## AlSn15O32(010) slab [Fmmm]
DFT-PBEsol results
surface energy σ: 1.17 J/m²

## TiNbMo(113) slab [Fmm2]
r2SCAN+rVV10 results
surface energy σ: 2.60 J/m²

## CdSiAsP(012) slab [I2_12_12_1]
DFT-r2SCAN results
surface energy σ: 0.72 J/m²

## Na2UO4 [Pbam], (210) surface
DFT-r2SCAN results
surface energy σ: 0.58 J/m²

## magnesium thioindate (MgIn2S4) [P4_122], (210)-oriented surface
r2SCAN+rVV10 results
surface energy σ: 0.72 J/m²

## Sc5SbTe4 [I4/m], (100) surface
DFT-r2SCAN results
remark: perhaps lowered by a distortion
surface energy σ: 0.53 J/m²

## Ta3Cr3N(311) slab [Fd-3m], without spin polarization
DFT-PBEsol results
surface energy σ: 3.44 J/m²

## BaPd3Sb(121) slab [Imma]
r2SCAN+rVV10 results
surface energy σ: 1.07 J/m²

## Y3Cu11(123) slab [Immm]
DFT-r2SCAN results
surface energy σ: 1.31 J/m²

## MnPd3Cu4(114) slab [Immm]
DFT-r2SCAN results
surface energy σ: 1.51 J/m²

## Ag16Mg8Ge7SiO32(101) slab [I-4]
DFT-r2SCAN results
surface energy σ: 0.86 J/m²

## K3GeTe3(11-1) slab [C2/c]
r2SCAN+rVV10 results
surface energy σ: 0.30 J/m²

## Si2BAs(101) slab [I-42d]
r2SCAN+rVV10 results
remark: may be polar
surface energy σ: 1.61 J/m²

## PrRh2Si2(103) slab [I4/mmm]
DFT-r2SCAN results
surface energy σ: 1.54 J/m²

## Mg2IrAl3 [P63/mmc], (20-21) surface
DFT-r2SCAN results
surface energy σ: 1.26 J/m²

## Sc3AsTe3(100) slab [I4_132]
r2SCAN+rVV10 results
surface energy σ: 0.59 J/m²

## PrGeSi(112) slab [Imma]
DFT-r2SCAN results
surface energy σ: 0.70 J/m²

## Pt9Cu3B5(20-21) slab [P-62m]
DFT-r2SCAN results
surface energy σ: 1.67 J/m²

## cubic antiperovskite Ca3SbN(110) slab
DFT-r2SCAN results
surface energy σ: 1.01 J/m²

## zeta-Cu10Sn3(11-20) slab [P6_3/m]
DFT-r2SCAN results
surface energy σ: 1.12 J/m²

## WC-type VN [P-6m2], (10-11) surface
DFT-PBEsol results
surface energy σ: 3.38 J/m²

## Lu7Y8CuO16(O2)8(1-11) slab [P1]
DFT-r2SCAN results
remark: may be polar
surface energy σ: 1.19 J/m²

## KPbP [P63mc], (10-16) surface
r2SCAN+rVV10 results
remark: perhaps lowered by a distortion
surface energy σ: 0.63 J/m²

## weberite-type La3TaO7 [Cmcm], (110) surface
DFT-r2SCAN results
surface energy σ: 1.01 J/m²

## Nb3Te [Pm-3n], (321) surface
DFT (LDA) results
surface energy σ: 2.07 J/m²

## MnBe2Si(101) slab [I-4m2]
DFT-r2SCAN results
surface energy σ: 2.35 J/m²

## Ca2PtO4(101) slab [Pbam]
DFT-r2SCAN results
surface energy σ: 1.55 J/m²

## TaGe(110) slab [Immm]
DFT-r2SCAN results
surface energy σ: 1.60 J/m²

## Ag4Hg3Sn2Se9 [P1], (011) surface
r2SCAN+rVV10 results
remark: perhaps lowered by a distortion
surface energy σ: 0.37 J/m²

## Cu2HgSiTe3Se(001) slab [Cm]
r2SCAN+rVV10 results
surface energy σ: 0.44 J/m²

## SrRhPb(210) slab [Pnma]
DFT-r2SCAN results
surface energy σ: 0.73 J/m²

## Ge5Te6(0001) slab [R-3m]
r2SCAN+D4 results
surface energy σ: 0.15 J/m²